Crystal, Space group, Case, Theory, Formation energy with the Fermi level at midgap [eV]
Al3Ba3As5, R-3c, "Tm-on-Ba substitution (TmBa), 6a position (0, 0, 0.25), optimal growth conditions for forming this defect", r²SCAN+rVV10 with HSE06 band edges, 1.34